CdHgZn4Se6 [#156] by LAK => calculated band gap 0.97 eV
TaCo2Al3 [#123] by MS0 => density of states within about 0.2 eV of the Fermi level 0.451 states/eV per atom
cubic nitrogen(IV) oxide [#204] by BEEF-vdW => Poisson's ratio (Hill average) 0.270
La2YIn3S6 [#12], (010) plane strained biaxially by +0.75% by r²SCAN => hole mass (harmonic mean over directions) 0.371 m_e, energy relative to the unstrained cell 0.743 meV/atom, mean in-plane stress, positive in tension 0.613 GPa
BaZrP2 [#166] by r²SCAN => density of states within about 0.2 eV of the Fermi level 0.135 states/eV per atom
Co6SiGe3 [#8], uniaxial [001] strain of -3.6% by r²SCAN => volume 12.0 Å³/atom
Nb3TiSi2Sn2 [#187] by OFR2 => density of states within about 0.4 eV of the Fermi level 0.534 states/eV per atom
Al3B2As4Sb [#8] by HSE06 (remark: doubtful: it includes the strain energy of another functional's geometry) => formation energy -0.22 eV/atom
Sr2Ca3Pt2 [#12] by HSE06 => calculated band gap 0.00 eV
TaRuW2Mo2 [#139], in the unit cell of TaTiW2Mo2 by r²SCAN => mean distance to the nearest neighbour 2.743 Å, mean distance from the Ru site to its 8 nearest neighbours 2.740 Å
GeSi7 [#121] by GW (G0W0@PBE) => calculated band gap 0.99 eV
Y5S6 [#12] by r²SCAN => lattice constant a 6.761 Å, lattice constant b 11.70 Å, lattice constant c 6.737 Å, density 4.212 g/cm³, mean distance to the nearest neighbour 2.743 Å, β of the conventional cell 109.5 °
SnSeTe [#12], (100) plane strained biaxially by +1% by WC (remark: doubtful: the average over energy may be far from the value at the Fermi level itself, and can even change the other way) => density of states within about 0.2 eV of the Fermi level 0.452 states/eV per atom
KVS2O8 [#12] by PBEsol => formation energy -1.83 eV/atom
Ag2AlGaSe4 [#82] by PET-MAD-S 1.6+D3(BJ) (machine-learned potential) => volume 24.3 Å³/atom
Gd2CN2O2 [P-3m1], on the lattice of Ho2CN2O2 by PBEsol => net magnetic moment 2.00 μB/atom